First-principles data

formula	space group	case	theory	remark	result
β-Si3N4(0001) with 6.0 NH2 and 6.0 NH per nm²	-	reaction N-Hf(NMe2)3* + NH3 → N-Hf(NH2)(NMe2)2* + HNMe2 (co-reactant's ligand exchange; following N-H* + Hf(NMe2)4 → N-Hf(NMe2)3* + HNMe2; the grafted Hf is bonded to one NH and one NH2 of the surface), 1.50 nm² cell	transition-state theory on ωB97M-V//r2SCAN+rVV10	r2SCAN+rVV10 missed its lab check on barriers	log10 of the rate constant of crossing the barrier in s⁻¹ (from the adsorbed state, 300 °C) 5.0; log10 of the rate constant of crossing the barrier in s⁻¹ (from the adsorbed state, 400 °C) 6.2
TiN	Fm3̄m	under [100] uniaxial tensile stress	DFT (r2SCAN)	-	Young's modulus (at small strain) 585 GPa